Simulation summary

B2CSe (space group I-42d) by PET-OMAD-S (machine-learned potential) -> volume per atom 9.7 A^3/atom
IrInS (space group Pmn21) by MACE-MPA-0 (machine-learned potential) (remark: doubtful: it relaxed to a cell whose proportions differ from the given one's by over 8%) -> volume per atom 19.1 A^3/atom